Calculated properties

| crystal | symmetry | system | method | remark | result |
|---|---|---|---|---|---|
| Si | - | indium-gallium pair (In_Si–Ga_Si), charge -1, spin 1/2, about C3v symmetry, nucleus: Si with 4 Si at 2.35 to 2.36 Å, 3.65 Å from the atom with the most spin, mean of 3 alike | PBEsol on HSE06 geometries | the isotropic part lacks core polarization | A_iso(²⁹Si) -22.4 MHz; silicon-29 dipolar hyperfine coupling constant (A∥ − A_iso)/2 -3.74 MHz |
| gaseous BH2I | - | name: iodoborane | r2SCAN-D4//ωB97X-D3(BJ) | not checked against measurements | EA (vertical) 0.53 eV; adiabatic EA 0.75 eV; vertical electron detachment energy of the anion 1.23 eV |
| oxygen replacing one titanium atom 4.2 Å below the silicon-terminated (021) face of C49-TiSi2 | - | axes a < c < b, O relaxes off the site | rev-vdW-DF2 | this method missed its lab check on pure metals; the real surface would probably be partly covered by its own adatoms | formation energy of substitutional O on the Ti site relative to H2O(g) − H2(g) and Ti(s) 3.40 eV; energy change on moving the impurity to this site from an equivalent site 4.5 Å below the surface 0.10 eV |
| amorphous In-Ga-Zn oxide (In:Ga:Zn = 1:1:2) | - | O atom (neighbours Zn at 1.84 Å (which has 4 O), Zn at 1.98 Å (4 O), Zn at 2.03 Å (4 O), In at 2.24 Å (5 O); 2.6 Å from the defect) at an O vacancy holding two H (charge 0; as two H on metals; the missing O was bonded to 2 In and 2 Zn; nearest metals Zn at 2.1 Å, Zn at 2.2 Å, In at 2.2 Å, In at 2.5 Å and Zn at 3.5 Å) | HSE06 on r2SCAN geometries | such values missed their lab check; a learned potential made the glass | C_Q (e²qQ/h) of ¹⁷O 2.58 MHz; quadrupole asymmetry parameter η 0.89 |
| β-Si3N4 | P63/m | Pt on Si's site, charge -1, spin 1/2, about C1 symmetry, nucleus: Si with 4 N at 1.66 to 1.74 Å, 3.11 Å from the atom with the most spin | r2SCAN on HSE06 geometries | the isotropic part lacks core polarization | A_iso(²⁹Si) -6.23 MHz; silicon-29 dipolar hyperfine coupling constant (A∥ − A_iso)/2 -0.95 MHz |
| hydroxylated α-Al2O3(0001) surface with 15.3 bridging OH groups per nm² | - | band of the C-C stretch of CH bonded to two C (the higher in wavenumber of 2 such; one mode per cell) at the reacting site after the step O-H* + Hf(MeCp)2Me(OMe) → O-Hf(MeCp)2(OMe)* + CH4, 1.4 nm² per periodic cell | PBEsol | such values missed their lab check in r2SCAN+rVV10; the product may have lower forms | wave number (harmonic) 1514 cm⁻¹ |
| the reaction Ru(dmbd)(CO)3* → Ru(dmbd)(CO)2* + CO* on Ru(0001) precovered with 7.5 O per nm² | - | 1.59 nm² cell, dmbd: 2,3-dimethylbutadiene | harmonic transition-state theory on r2SCAN+rVV10//rev-vdW-DF2 | the same calculation in rev-vdW-DF2 missed its lab check on clean surfaces' barriers; an adsorbed state may be short-lived; may be too fast, as any rise to the separated fragments isn't counted | log₁₀ of the forward rate constant kf (s⁻¹) at 200 °C 10.4; log₁₀ of the forward rate constant kf (s⁻¹) at 300 °C 11.0; log₁₀ of the forward rate constant kf (s⁻¹) at 400 °C 11.4 |
| rearranged form of amorphous SiO2 with F | - | one impact of a neutral 35 eV Ar atom, incident along the normal, aimed at a point 0.1 Å from the middle of the widest gap between the top atoms, on a line that passes 1.84 Å from F 0.5 Å below the top and 1.56 Å from O 1.2 Å below the top, slab at 0 K, at the moment of the greatest force on the projectile | RPBE on r2SCAN geometries | not checked against measurements; one trajectory, not a mean; a learned potential made the glass | potential energy U, with U = 0 for the slab at rest and the projectile infinitely far away 17.30 eV |
| SiH4 on the GaN(0001) surface with 3/4 ML OH and 1/4 ML H2O on the top Ga atoms | - | coverage 0.95 per nm², reacted: split into SiOH4 (with OH from the surface, unbound) and H (on Ga), 1 Si-H bond opened | HSE06-D3//r2SCAN+rVV10 | not checked against measurements; the slab has an unscreened polarization field; the surface is metastable, as it has a lower form; other products may be lower | E_ads for reactive adsorption from the gas phase (negative if exothermic) -0.84 eV |
| bare Cu(111) | - | reaction SiMe2(nOct)(NMe2) → C12H28NSi* + H* (by C-H scission; SiMe2(nOct)(NMe2) = (dimethylamino)dimethyl(octyl)silane), 1.48 nm² cell, gas at 10 Pa | transition-state theory on optB88-vdW//r2SCAN+rVV10 | r2SCAN+rVV10 missed its lab check on sticking probabilities; assumes that the H is carried off; crowded by its periodic images | lg(r_net / s⁻¹) per site, competing pathways excluded, T = 150 °C -2.8; lg(r_net / s⁻¹) per site, competing pathways excluded, T = 250 °C -0.5; lg(r_net / s⁻¹) per site, competing pathways excluded, T = 350 °C -1.0; lg(r_net / s⁻¹) per site, competing pathways excluded, T = 450 °C -1.4 |
| wurtzite-type GaN with zinc substituted on 16.7% and silicon on 16.7% of the cation sites | - | (0001) film, +2% epitaxial strain, one Ga32Zn8Si8N48 SQS supercell | PBEsol | not checked against measurements | √(C33^D/ρ) 7.89 km/s |
| isolated system of one neutral iron atom and one neutral hafnium atom | - | for the lowest-energy unrestricted determinant found | scalar-relativistic MP2 | unlike r2SCAN's | excess of α over β electrons at an interatomic distance of 0.3 Å 2 |